Simulation summary

a-HfO₂-coated a-Al₂O₃, O atom (bonded to 3 Al at 1.75 to 1.99 Å; 1.8 Å into the amorphous Al2O3 from the interface) in a stack
functional: r2SCAN ΔSCF on HSE06 geometries
remark: atoms' shifts narrowly missed their lab check; one small model of the interface; the band offset between the layers probably has the wrong sign
ΔBE(O 1s) vs. the amorphous HfO₂ interior mean: 0.99 eV

low-density amorphous structure of InGaZnO₄ at 5.24 grams per cubic centimetre, O atom (neighbours Ga at 1.81 Å (which has 2 O), Zn at 1.95 Å (4 O), Zn at 1.96 Å (4 O); 2.84 Å from the defect) at an O vacancy holding one H (charge -1; as H on metal; the missing O was bonded to 2 Ga and 1 Zn; nearest metals Ga at 1.7 Å, Ga at 1.8 Å, Zn at 3.1 Å, Zn at 3.3 Å and In at 3.4 Å)
functional: HSE06 ΔSCF on r2SCAN geometries
remark: not checked against measurements; a learned potential made the glass; metals trap two of the electrons, and in HSE06 such forms are almost never as stable as charge +1; without the cell's charged background, about 0.2 eV higher per unit of positive charge
O 1s binding energy relative to the average for oxygen in the defect-free film: -0.40 eV

amorphous In-Zn-O with In:Zn = 5:1, O atom (neighbours In at 2.09 Å (which has 6 O), In at 2.11 Å (6 O), In at 2.19 Å (5 O); 3.45 Å from the defect) at an O vacancy (charge 0; the missing O was bonded to 4 In; nearest metals In at 2.1 Å, In at 2.2 Å, In at 2.6 Å, In at 2.7 Å and Zn at 3.3 Å)
functional: LAK ΔSCF on r2SCAN geometries
remark: not checked against measurements; a learned potential made the glass; the structure isn't a minimum in HSE06
O 1s binding energy relative to the average for oxygen in the defect-free film: -0.96 eV

a-Al₂O₃-coated a-InGaZn₄O₇, O atom (bonded to 1 Sn at 1.97 Å, 1 In at 2.15 Å and 2 Zn at 2.15 to 2.25 Å; bonded to the added Sn; 3.6 Å into the amorphous InGaZn4O7 from the interface) at Sn on Zn's site with added H (charge +3; 3.3 Å into the amorphous InGaZn4O7 from the interface) in a stack
functional: r2SCAN ΔSCF on HSE06 geometries
remark: atoms' shifts narrowly missed their lab check; one small model of the interface
O 1s binding energy shift with respect to the same atom without the defect: 1.49 eV

Ru(0001), with a quarter layer of O in hcp hollows (2×2), O atom (bonded to C, and to Ru of the surface) of intact adsorbed acetone, coverage 0.99 per nm²
functional: RPBE ΔSCF on r2SCAN+rVV10 geometries
remark: not checked against measurements
core-level O 1s binding-energy shift (relative to O bonded to C in gaseous acetone, after adding the adsorbate-free surface's work function): -0.89 eV

monoclinic HfO2 (P21/c), Zr on Hf's site next to a vacancy of O, charge 0, on the O site with 4 Hf at 2.14 to 2.25 Å, atom: O with 3 Hf at 2.16 to 2.21 Å and 1 Zr at 2.22 Å, 2.2 Å from the defect
functional: PBEsol ΔSCF on r2SCAN geometries
remark: such values missed their lab check
O 1s core-level shift relative to the same site in the perfect crystal: 0.04 eV
ΔEB(O 1s) relative to the perfect-crystal O site average: 0.28 eV

α-cristobalite SiO₂(101) slab with single (Q3) silanols at a coverage of 4.9 nm⁻², O atom (in C3H7Cl3MoO; bonded to C and Mo) of the adsorbed product of the step O-MoCl4* + iPrOH → O-MoCl3(OiPr)* + HCl (earlier: MoCl5 binds at O-H and loses Cl as HCl), coverage 0.61 per nm²
functional: r2SCAN ΔSCF on r2SCAN+rVV10 geometries
remark: not checked against measurements; the product may have lower forms
core-level O 1s binding-energy shift (relative to O bonded to H and C in gaseous iPrOH): -0.67 eV
initial-state part of the O 1s shift (relative to O bonded to H and C in gaseous iPrOH): 2.27 eV
final-state (screening) part of the O 1s shift (relative to O bonded to H and C in gaseous iPrOH): -2.94 eV

bare (111)-oriented iridium surface, O atom (in ClMoO2; bonded to Mo, and to Ir of the surface; one of 2 alike) of the adsorbed product of the step MoO2Cl2 → MoO2Cl* + Cl*, coverage 0.98 per nm²
functional: RPBE ΔSCF on r2SCAN+rVV10 geometries
remark: not checked against measurements; the product may have lower forms
chemical shift of the oxygen 1s binding energy relative to oxygen bonded to molybdenum in MoO₂Cl₂ vapour, corrected by adding the work function of the adsorbate-free surface: -2.78 eV

monoclinic ZrO₂, Oᵢ-Hᵢ pair, charge -1, atom: O with 1 H at 0.97 Å, 3 Zr at 2.19 to 2.38 Å and 6 O at 2.32 to 2.65 Å, part of the defect
functional: r2SCAN ΔSCF
remark: such values missed their lab check
ΔEB(O 1s) relative to the perfect-crystal O site average: 0.84 eV
initial-state contribution to the O 1s core-level shift relative to the average over O sites in the perfect crystal: 0.23 eV
final-state relaxation contribution to the O 1s BE shift from the perfect-lattice O site average: 0.61 eV

TiN(111)/m-HfO₂(001)/TiN(111) stack, O atom (bonded to 1 Hf at 2.06 Å and 3 Ti at 2.12 to 2.19 Å; 1.2 Å outside the electrode's outer plane) in a stack
functional: PBEsol ΔSCF on r2SCAN geometries
remark: atoms' shifts narrowly missed their lab check; one small model of the interface; the shift's zero is unsure by a few tenths of an eV
ΔBE(O 1s) vs. the mean in monoclinic HfO₂(001) at 3–5.5 Å from the metal: -0.20 eV
O 1s core-level shift in the initial-state approximation, relative to the average for atoms 3 to 5.5 Å from the metal in monoclinic HfO₂(001): 0.20 eV
O 1s final-state shift in BE vs. the average 3–5.5 Å from the metal in m-HfO₂(001): -0.40 eV

amorphous Al₂O₃ sandwiched between TiN(001) electrodes with 5.2 additional O atoms/nm², added O atom (bonded to 5 Ti at 2.06 to 2.25 Å; in the electrode's outer plane) at O on N's site (in the electrode's outer plane) in a stack
functional: LAK ΔSCF on r2SCAN geometries
remark: atoms' shifts narrowly missed their lab check; one small model of the interface; the stack has a lower, rebuilt form; the shift's zero is unsure by a few tenths of an eV
EB(O 1s) − ⟨EB⟩(O 1s in defect-free amorphous Al₂O₃, 3–5.5 Å from the metal): -0.17 eV

SiO₂ on (001) silicon (model 4), O atom (bonded to 2 Si at 1.57 to 1.81 Å with an angle of 153°; 0.0 Å from the defect's centre; 3.1 Å into the amorphous SiO2 from the interface) at an O dangling bond (backed by one Si) (charge -1; 3.1 Å into the amorphous SiO2 from the interface) in a stack
functional: HSE06 ΔSCF
remark: atoms' shifts narrowly missed their lab check; one small model of the interface
O 1s binding energy shift with respect to the same atom without the defect: -2.64 eV

amorphous In-Ga-Zn oxide (In:Ga:Zn = 5:1:6), O atom (neighbours Ga at 1.89 Å (which has 5 O), Zn at 1.94 Å (4 O), Zn at 2.07 Å (5 O), In at 2.21 Å (5 O); 3.53 Å from the defect) at interstitial H (charge -1; as H on metal; nearest metals In at 1.9 Å, In at 1.9 Å, In at 2.8 Å, Zn at 3.0 Å and Zn at 3.2 Å)
functional: LAK ΔSCF on r2SCAN geometries
remark: not checked against measurements; a learned potential made the glass; usually not the lowest form at this charge; without the cell's charged background, about 0.2 eV higher per unit of positive charge
O 1s binding energy relative to the average for oxygen in the defect-free film: 0.15 eV

alpha-Al2O3 (R-3c), C on Al's site next to interstitial H, charge +2, atom: O with 1 H at 1.01 Å and 3 Al at 1.88 to 1.91 Å, 1.0 Å from the defect
functional: r2SCAN ΔSCF
remark: such values missed their lab check
O 1s core-level shift (CLS) referenced to the ideal bulk crystal: 2.50 eV
initial-state contribution to the O 1s core-level shift relative to the perfect crystal: 2.19 eV
screening contribution to the O 1s binding-energy shift with respect to the pristine crystal: 0.31 eV

monoclinic ZrO2(010) between TiN(001) electrodes with 5.5 more O per nm², O atom (bonded to 4 Zr at 2.16 to 2.46 Å; 2.8 Å from the defect's centre; 4.4 Å into the monoclinic ZrO2(010) from the electrode's outer plane) at Cl on O's site (2.1 Å into the monoclinic ZrO2(010) from the electrode's outer plane) in a stack
functional: LAK ΔSCF on r2SCAN geometries
remark: atoms' shifts narrowly missed their lab check; one small model of the interface; the shift's zero is unsure by a few tenths of an eV
BE(O 1s) − mean BE(O 1s in defect-free monoclinic ZrO₂(010), 3–5.5 Å from the metal): 0.02 eV

a-HfO₂-coated a-InGa₃Zn₂O₈, O atom (bonded to 3 Hf at 2.02 to 2.29 Å; 2.1 Å from the defect's centre; 5.6 Å into the amorphous HfO2 from the interface) at an O vacancy (charge +2; 5.8 Å into the amorphous HfO2 from the interface) in a stack
functional: r2SCAN ΔSCF on HSE06 geometries
remark: atoms' shifts narrowly missed their lab check; one small model of the interface; includes this model's interface dipole
ΔBE(O 1s) vs. the interior mean of defect-free amorphous InGa₃Zn₂O₈: -0.36 eV